First-principles data

r²SCAN gives the H-decorated Σ3(112)/[1-10] STGB in fcc-Cu (interstitial, 6.39 solute atoms per nm²) (remark: the solute changed the boundary's structure) a shortest H–Cu interatomic distance of 1.74 angstrom, a Bader charge of the H solute of -0.28 e and a grain boundary expansion relative to the clean boundary, measured along the boundary normal of 0.24 angstrom.